formula  system  functional  remark  atoms-in-molecules (AIM) charge on the Ti undergoing attack [e]  atoms-in-molecules (AIM) net charge of the leaving oxygen [e]  atoms-in-molecules (AIM) net charge of the molecule's nitrogen [e]  q_Bader(transferred H) [e]
amorphous phase of TiO2  reaction Ti-O + NH3 → Ti-NH2 + H-O of one molecule with one Ti-O bond, product structure, from one representative bond of length 2.02 Å between the attacked Ti (bound to 6 O) and the departing O (bound to 3 Ti, at 109° and 129° to the bond)  r²SCAN+rVV10  a learned potential made the glass; other bonds change too; the attacked bond doesn't fully break  2.29  -1.28  -1.35  0.63